DFT results

Interstitial argon in hexagonal GeO2 was studied in r2SCAN meta-GGA, where its Bader charge of the Ar atom in charge state 0 equals -0.02 e.